Computed values

| crystal | space group | expt. | method | result |
|---|---|---|---|---|
| RbTlTe₂ | No. 82 | - | r2SCAN+rVV10 | density 6.26 g/cm³; energy above competing phases 31 meV/atom; cohesive energy 2.69 eV/atom |
| NH₄H₂PSe₂ | No. 67 | - | r2SCAN+D4 | density 2.51 g/cm³; energy above competing phases -60 meV/atom |
| CsKCd₂F₆ | No. 26 | - | r2SCAN+rVV10 | density 5.00 g/cm³; energy above competing phases 12 meV/atom; cohesive energy 3.71 eV/atom |
| BaAgAl2Ge | P4/nmm | - | r2SCAN+rVV10 | density 5.37 g/cm³; energy above competing phases 87 meV/atom; cohesive energy 3.72 eV/atom; states at Fermi level 0.39 per eV per atom |
| LiBH₄ | No. 160 | LiBH4 (Pnma): density = 660 kg/m³, or 0.66 g/cm³ (298 K) | DFT-r2SCAN | density 0.66 g/cm³; cohesive energy 3.19 eV/atom |
| LiEuPSe4 | Ama2 | - | r2SCAN+rVV10 | density 4.77 g/cm³; energy above competing phases 70 meV/atom; cohesive energy 3.67 eV/atom |
| HgPtF₆ | No. 166 | HgPtF6 (LiSbF6 type, R-3): density = 7.55 g/cm³ (powder) | DFT-r2SCAN | density 8.45 g/cm³; energy above competing phases 65 meV/atom; cohesive energy 2.95 eV/atom |
| ZrTaN₂ | No. 194 | - | DFT-r2SCAN | density 11.09 g/cm³; energy above competing phases 138 meV/atom; cohesive energy 7.32 eV/atom; states at Fermi level 0.45 per eV per atom |